First-principles data

r2SCAN meta-GGA run on tetragonal Ba2TiRuO6 (#139), neutral V_{Ba}, 30-site supercell finished: density of states within about 0.4 eV of the Fermi level = 0.132 states/eV per atom, spin polarisation near the Fermi level = -80.00 %, net spin moment of the cell = 8 μB, largest spin moment on one atom = 1.526 μB
mBEEF run on CaGe2O5 (P-1), Rh substituting for Ge (site 1 of 3), 1 in 8 (remark: doubtful: it includes the strain energy of another functional's geometry) finished: substitution energy = 2.9 eV
HSE06 hybrid DFT run on monoclinic RhNbO4 (#13) finished: lattice constant a = 4.550 Å, lattice constant b = 5.653 Å, lattice constant c = 5.076 Å, density = 6.609 g/cm³, mean distance to the nearest neighbour = 1.945 Å, β of the conventional cell = 90.84 °
MEAM (force field) run on tetragonal MnFe2Ni3(101) surface (#123), 7.2 Å thin film finished: surface energy = 2.0 J/m2